| formula | symmetry | system | method | remark | separation between the niobium atom and each of its 4 nearest arsenic atoms [Å] | stretching force constant between niobium and each of its 4 nearest arsenic atoms [eV/Å²] |
|---|---|---|---|---|---|---|
| zinc-blende gallium monoarsenide | F4̄3m | point defect Nb(Ga), charge-neutral, N↑ − N↓ = 2 | HSE06 | from a small supercell, whose images affect the defect strongly | 2.53 | 8.6 |